{"formula": "gaseous AsI3", "case": "name: arsenic triiodide", "xc": "binary-encounter-Bethe (BEB) theory on G0W0 levels//ωB97X-D3(BJ)", "remark": "this method missed its lab check", "maximum total electron ionization cross section σ_max [Å²]": 21.1}